Simulation summary

- Au2Ag8Zn in No. 12, (001) facet, slab thickness = 12.3 Å: GAM work function 4.10 eV
- CaMg2Ir in No. 63, (110) facet, slab thickness = 11.7 Å: r2SCAN+SOC work function 3.54 eV
- Zr2NbIn, film with its surfaces parallel to the (110) planes, ca. 12 Å thick, outermost indium exchanged for tin: rev-vdW-DF2 work function 4.59 eV
- LaIrAs2 in No. 166, (11-20) facet, slab thickness = 4.1 Å: GGA-PBEsol work function 3.73 eV
- RuCu5 in C2/m, (100) surface, 15.4 Å film: HSE work function 4.63 eV
- CoPt3 in No. 221, (111) facet, slab thickness = 4.4 Å: GGA-PBEsol work function 5.59 eV
- RuAsTe in No. 14, (001) facet, slab thickness = 14.7 Å: r²SCAN work function 4.62 eV
- Y3AuZn2 in No. 164, (11-20) facet, slab thickness = 10.0 Å: mBEEF work function 3.57 eV
- Ba2AuCu in No. 160, (11-20) facet, slab thickness = 9.1 Å: r2SCAN+D4 work function 2.51 eV
- Ti5Sb3 in I4/mcm, (101) surface, 9.6 Å film: GGA-PBEsol work function 4.10 eV
- Y2Hf2Ir3 in No. 166, (10-11) facet, slab thickness = 11.7 Å: HISS work function 3.08 eV
- RhCu3 in No. 139, (100) facet, slab thickness = 5.5 Å: GGA-PBEsol work function 4.92 eV